First-principles data

Formula; Method; Largest atomic moment [μB]; Magnetisation [T]; Lead of parallel spins over the best other order [meV per magnetic atom]
clinopyroxene SrCoGe2O6; r2SCAN+U; 2.64; 0.00; -3